Computed values

Formula & Space group & System & Theory & Remark & Isotropic ¹³C hyperfine coupling constant [MHz] & Anisotropic ¹³C HFC A_aniso (A∥ = A_iso + 2A_aniso) [MHz] & ∫(ρ↑ − ρ↓) dV over the atom's Voronoi cell [electrons] \\
\hline
4H-SiC & P63mc & In on Si's site, 4H polytype, charge 0, spin 1/2, on the hexagonal site of Si, about C1 symmetry, nucleus: C with 4 Si at 1.88 to 1.89 Å, 6.39 Å from the atom with the most spin & PBEsol on HSE06 geometries & - & 4.96 & 7.37 & 0.066 \\
C & Fd-3m & Mg on C's site next to a vacancy of C, charge +1, spin 3/2, about C2h symmetry, nucleus: C with 4 C at 1.53 to 1.55 Å, 2.4 Å from the atom with the most spin, mean of 2 alike & PBEsol on HSE06 geometries & a state with opposed spins is lower; the ground state is unsure; not a gapped ground state in this method & 7.37 & 1.57 & 0.034 \\